Within TASK, interstitial carbon close to the interface of nitridated SiO2 on the polar faces of 4H-SiC (5.5 Å into the amorphous SiO2 from interface 1, the Si face, (0001), of 4H-SiC against nitrided SiO2, bonded to 1 O + 1 Si at charge +2, bonded to 1 O + 2 Si at charge -1) (remark: one site in one model; one charge is only metastable; includes a wider rearrangement of the stack; the same calculation in HSE06 missed its lab check) is found to have a +1/0 trap level above the valence band edge of 4H-SiC of -0.24 eV.

the dissociation step *RhCl(PF3)2 → *RhCl(PF3) + *PF3 on the (211) facet of Rh was studied in rev-vdW-DF2 (remark: this method puts whole depositions too far uphill; a bond is so stretched that an adsorbate may be little more than its pieces), where its reaction energy relative to isolated adsorbed species, without coadsorbate interactions equals -0.53 eV.